With WC, we obtain for a two-dimensional structure of In3SeF7 (remark: doubtful) an IP of 7.5 eV.